MgMn2SnO6 in R3; r2SCAN+U; rms displacement at 298 K (Mg, c) 0.074 Å; rms displacement at 298 K (Mg, perpendicular to c) 0.073 Å; rms displacement at 298 K (Mn, c) 0.067 Å; rms displacement at 298 K (Mn, perpendicular to c) 0.063 Å; rms displacement at 298 K (Sn, c) 0.062 Å; rms displacement at 298 K (Sn, perpendicular to c) 0.056 Å
Ti₆O₁₁(OH)₂ in C2/m, monoclinic; DFT-r2SCAN; rms displacement at 298 K (Ti, a) 0.076 Å; rms displacement at 298 K (Ti, b) 0.066 Å; rms displacement at 298 K (Ti, c) 0.070 Å; rms displacement at 298 K (O, a) 0.089 Å; rms displacement at 298 K (O, b) 0.094 Å; rms displacement at 298 K (O, c) 0.085 Å
Cu₂CdGeSe₂S₂ in Fmm2, orthorhombic; DFT-r2SCAN; rms displacement at 298 K (S, a) 0.098 Å; rms displacement at 298 K (S, b) 0.102 Å; rms displacement at 298 K (S, c) 0.101 Å
AsP3 in Pm; r2SCAN+rVV10; rms displacement at 298 K (As, a) 0.090 Å; rms displacement at 298 K (As, b) 0.075 Å; rms displacement at 298 K (As, c) 0.094 Å; rms displacement at 298 K (P, a) 0.093 Å; rms displacement at 298 K (P, b) 0.079 Å; rms displacement at 298 K (P, c) 0.107 Å
Ag₂Al₂TeSe₃ in C2, monoclinic; r2SCAN+rVV10; rms displacement at 298 K (Te, a) 0.150 Å; rms displacement at 298 K (Te, b) 0.118 Å; rms displacement at 298 K (Te, c) 0.124 Å; rms displacement at 298 K (Se, a) 0.123 Å; rms displacement at 298 K (Se, b) 0.121 Å; rms displacement at 298 K (Se, c) 0.120 Å
BaRuIrO₆ in P312, trigonal; DFT-r2SCAN; rms displacement at 298 K (O, c) 0.106 Å; rms displacement at 298 K (O, perpendicular to c) 0.096 Å
Cd₂Sn₂SbAs₃ in C2, monoclinic; r2SCAN+rVV10; rms displacement at 298 K (Sb, a) 0.123 Å; rms displacement at 298 K (Sb, b) 0.113 Å; rms displacement at 298 K (Sb, c) 0.115 Å; rms displacement at 298 K (As, a) 0.113 Å; rms displacement at 298 K (As, b) 0.113 Å; rms displacement at 298 K (As, c) 0.112 Å
Ga₂Te₂S in Cc, monoclinic; r2SCAN+rVV10; rms displacement at 298 K (S, a) 0.107 Å; rms displacement at 298 K (S, b) 0.127 Å; rms displacement at 298 K (S, c) 0.099 Å
NH4VO(PO4)·H2O in P21; r2SCAN+U+rVV10; rms displacement at 298 K (V, a) 0.088 Å; rms displacement at 298 K (V, b) 0.087 Å; rms displacement at 298 K (V, c) 0.116 Å; rms displacement at 298 K (P, a) 0.099 Å; rms displacement at 298 K (P, b) 0.085 Å; rms displacement at 298 K (P, c) 0.111 Å
AgMgInSe₃ in Cm, monoclinic; r2SCAN+rVV10; rms displacement at 298 K (In, a) 0.133 Å; rms displacement at 298 K (In, b) 0.127 Å; rms displacement at 298 K (In, c) 0.134 Å; rms displacement at 298 K (Se, a) 0.134 Å; rms displacement at 298 K (Se, b) 0.145 Å; rms displacement at 298 K (Se, c) 0.132 Å
MnGa₂TeSe₃ in P1, triclinic; r2SCAN+rVV10; rms displacement at 298 K (Te, a) 0.108 Å; rms displacement at 298 K (Te, b) 0.110 Å; rms displacement at 298 K (Te, c) 0.116 Å; rms displacement at 298 K (Se, a) 0.111 Å; rms displacement at 298 K (Se, b) 0.111 Å; rms displacement at 298 K (Se, c) 0.105 Å
PbAlIO₆ in P312, trigonal; DFT-r2SCAN; rms displacement at 298 K (Pb, c) 0.092 Å; rms displacement at 298 K (Pb, perpendicular to c) 0.098 Å; rms displacement at 298 K (Al, c) 0.085 Å; rms displacement at 298 K (Al, perpendicular to c) 0.065 Å; rms displacement at 298 K (I, c) 0.071 Å; rms displacement at 298 K (I, perpendicular to c) 0.056 Å
Ag3GeF7 in Cm; DFT-r2SCAN; rms displacement at 298 K (Ag, a) 0.184 Å; rms displacement at 298 K (Ag, b) 0.185 Å; rms displacement at 298 K (Ag, c) 0.157 Å; rms displacement at 298 K (Ge, a) 0.132 Å; rms displacement at 298 K (Ge, b) 0.122 Å; rms displacement at 298 K (Ge, c) 0.133 Å
Zn(OH)₂ in P2₁2₁2₁, orthorhombic; DFT-r2SCAN; rms displacement at 298 K (H, a) 0.152 Å; rms displacement at 298 K (H, b) 0.151 Å; rms displacement at 298 K (H, c) 0.172 Å
CdAl₂SeS₃ in P1, triclinic; DFT-r2SCAN; rms displacement at 298 K (Cd, a) 0.117 Å; rms displacement at 298 K (Cd, b) 0.114 Å; rms displacement at 298 K (Cd, c) 0.126 Å; rms displacement at 298 K (Al, a) 0.101 Å; rms displacement at 298 K (Al, b) 0.101 Å; rms displacement at 298 K (Al, c) 0.097 Å
Ag₂Al₂Te₃Se in C2, monoclinic; r2SCAN+rVV10; rms displacement at 298 K (Ag, a) 0.176 Å; rms displacement at 298 K (Ag, b) 0.170 Å; rms displacement at 298 K (Ag, c) 0.177 Å; rms displacement at 298 K (Al, a) 0.114 Å; rms displacement at 298 K (Al, b) 0.119 Å; rms displacement at 298 K (Al, c) 0.118 Å
AgCu₂MnSe₄ in I-42m, tetragonal; DFT-r2SCAN; rms displacement at 298 K (Ag, c) 0.171 Å; rms displacement at 298 K (Ag, perpendicular to c) 0.191 Å; rms displacement at 298 K (Cu, c) 0.180 Å; rms displacement at 298 K (Cu, perpendicular to c) 0.147 Å; rms displacement at 298 K (Mn, c) 0.129 Å; rms displacement at 298 K (Mn, perpendicular to c) 0.143 Å
MoO₃ in P6₃, hexagonal; DFT-r2SCAN; rms displacement at 298 K (Mo, c) 0.057 Å; rms displacement at 298 K (Mo, perpendicular to c) 0.073 Å; rms displacement at 298 K (O, c) 0.085 Å; rms displacement at 298 K (O, perpendicular to c) 0.091 Å
Mg₂Si₂As₃P in C2, monoclinic; DFT-r2SCAN; rms displacement at 298 K (Mg, a) 0.120 Å; rms displacement at 298 K (Mg, b) 0.106 Å; rms displacement at 298 K (Mg, c) 0.105 Å; rms displacement at 298 K (Si, a) 0.085 Å; rms displacement at 298 K (Si, b) 0.087 Å; rms displacement at 298 K (Si, c) 0.087 Å
SnP₂Se₆ in R3, rhombohedral; r2SCAN+rVV10; rms displacement at 298 K (Sn, c) 0.135 Å; rms displacement at 298 K (Sn, perpendicular to c) 0.100 Å; rms displacement at 298 K (P, c) 0.118 Å; rms displacement at 298 K (P, perpendicular to c) 0.095 Å; rms displacement at 298 K (Se, c) 0.138 Å; rms displacement at 298 K (Se, perpendicular to c) 0.117 Å
La2Ti2O5Se2 in C2/m; DFT-r2SCAN; rms displacement at 298 K (La, a) 0.066 Å; rms displacement at 298 K (La, b) 0.066 Å; rms displacement at 298 K (La, c) 0.092 Å; rms displacement at 298 K (Ti, a) 0.073 Å; rms displacement at 298 K (Ti, b) 0.082 Å; rms displacement at 298 K (Ti, c) 0.072 Å
CH₃CsN₂O in P2₁2₁2₁, orthorhombic; r2SCAN+rVV10; rms displacement at 298 K (O, a) 0.152 Å; rms displacement at 298 K (O, b) 0.162 Å; rms displacement at 298 K (O, c) 0.180 Å; rms displacement at 298 K (N, a) 0.157 Å; rms displacement at 298 K (N, b) 0.182 Å; rms displacement at 298 K (N, c) 0.148 Å
BiMnS₂Cl in Pnma, orthorhombic; DFT-r2SCAN; rms displacement at 298 K (Bi, a) 0.110 Å; rms displacement at 298 K (Bi, b) 0.101 Å; rms displacement at 298 K (Bi, c) 0.118 Å; rms displacement at 298 K (Mn, a) 0.109 Å; rms displacement at 298 K (Mn, b) 0.119 Å; rms displacement at 298 K (Mn, c) 0.119 Å
ZnSnSbP in Cc; r2SCAN+rVV10; rms displacement at 298 K (Sb, a) 0.097 Å; rms displacement at 298 K (Sb, b) 0.097 Å; rms displacement at 298 K (Sb, c) 0.100 Å; rms displacement at 298 K (P, a) 0.096 Å; rms displacement at 298 K (P, b) 0.097 Å; rms displacement at 298 K (P, c) 0.095 Å
Mg₂MoO₄(SeO₃) in P2₁, monoclinic; DFT-r2SCAN; rms displacement at 298 K (Mg, a) 0.087 Å; rms displacement at 298 K (Mg, b) 0.101 Å; rms displacement at 298 K (Mg, c) 0.090 Å; rms displacement at 298 K (Mo, a) 0.084 Å; rms displacement at 298 K (Mo, b) 0.104 Å; rms displacement at 298 K (Mo, c) 0.075 Å
Zr₃CN₂ in Immm, orthorhombic; DFT-r2SCAN; rms displacement at 298 K (Zr, a) 0.052 Å; rms displacement at 298 K (Zr, b) 0.052 Å; rms displacement at 298 K (Zr, c) 0.052 Å; rms displacement at 298 K (C, a) 0.059 Å; rms displacement at 298 K (C, b) 0.059 Å; rms displacement at 298 K (C, c) 0.060 Å
ZnMn2SnO6 in R3; r2SCAN+U; rms displacement at 298 K (Zn, c) 0.091 Å; rms displacement at 298 K (Zn, perpendicular to c) 0.077 Å; rms displacement at 298 K (Mn, c) 0.068 Å; rms displacement at 298 K (Mn, perpendicular to c) 0.065 Å; rms displacement at 298 K (Sn, c) 0.067 Å; rms displacement at 298 K (Sn, perpendicular to c) 0.059 Å
C₄H₄Li₂O₆ in C222₁, orthorhombic; r2SCAN+rVV10; rms displacement at 298 K (C, a) 0.104 Å; rms displacement at 298 K (C, b) 0.119 Å; rms displacement at 298 K (C, c) 0.113 Å; rms displacement at 298 K (O, a) 0.115 Å; rms displacement at 298 K (O, b) 0.141 Å; rms displacement at 298 K (O, c) 0.146 Å
Zn₂VO₄ in C2/m, monoclinic; r2SCAN+U; rms displacement at 298 K (O, a) 0.093 Å; rms displacement at 298 K (O, b) 0.079 Å; rms displacement at 298 K (O, c) 0.082 Å
BaInIO₆ in P312, trigonal; DFT-r2SCAN; rms displacement at 298 K (O, c) 0.110 Å; rms displacement at 298 K (O, perpendicular to c) 0.101 Å
Al₃AsTe₃ in Cm, monoclinic; r2SCAN+rVV10; rms displacement at 298 K (Te, a) 0.105 Å; rms displacement at 298 K (Te, b) 0.118 Å; rms displacement at 298 K (Te, c) 0.105 Å
TlVO₂(SO₄)·3H₂O in P2₁, monoclinic; DFT-r2SCAN; rms displacement at 298 K (H, a) 0.182 Å; rms displacement at 298 K (H, b) 0.188 Å; rms displacement at 298 K (H, c) 0.185 Å; rms displacement at 298 K (S, a) 0.081 Å; rms displacement at 298 K (S, b) 0.107 Å; rms displacement at 298 K (S, c) 0.106 Å